Calculated properties

* Sr$_{2}$CoPoO$_{6}$ (P2$_{1}$/c): r2SCAN+U electron mass (along b) 0.53 m_e, electron mass (at 10° from the normal to the ab plane) 0.66 m_e, electron mass (at 10° from a) 0.72 m_e
* Fr2Pu2O7 (C2/m): DFT-r2SCAN electron mass (along b) 3.4 m_e, electron mass (along a) 37 m_e